Simulation summary

compound & case & method & remark & result \\
\hline
hafnon (HfSiO4) & vacancy-H pair (Vac_Si–H_i), charge -3, C1 but nearly Cs symmetry, local vibrational mode: the only one, mainly a stretch of O-H & r2SCAN & - & deuterium isotopic shift Δν in the harmonic approximation (D substituted for the defect H) -931.3 cm⁻¹; H/D wavenumber ratio in the harmonic approximation on deuteration of the defect 1.373; harmonic isotopic shift on replacing ¹⁶O with ¹⁸O at a site 0.98 Å from the defect's H -11.3 cm⁻¹ \\
InGaZnO4 in the amorphous state & O atom (bonded to 1 In and 3 Zn at 1.94 to 2.33 Å), defect-free, quenched sample 1 & LAK on r2SCAN geometries & such values missed their lab check; a learned potential made the glass & ¹⁷O C_Q 3.50 MHz \\
amorphous HfO2 surface bearing 6.7 OH groups per nm² & inhibitor layer of diethyl sulfide (bound by Et2S → Et2S*), 1.19 nm² cell, 0.8 molecules per nm² & transition-state theory on rev-vdW-DF2//r2SCAN+rVV10 & r2SCAN+rVV10 missed its lab check on layers' densities and losses; one patch of a glass that a learned potential made; this layer may not form & log10 k_des (k_des in s⁻¹) for desorption of the intact molecule at 150 °C 5.9; log10 k_des (k_des in s⁻¹) for desorption of the intact molecule at 250 °C 8.0; log10 k_des (k_des in s⁻¹) for desorption of the intact molecule at 350 °C 9.4; log10 k_des (k_des in s⁻¹) for desorption of the intact molecule at 450 °C 10.4 \\
the reaction cyclo[CH2CH2CHCHCH]* → CpH* + H* on Si-terminated IrSi(011) (axes b < a < c) & - & rev-vdW-DF2 & not checked against measurements & reaction energy at infinite separation of the adsorbed species 0.08 eV \\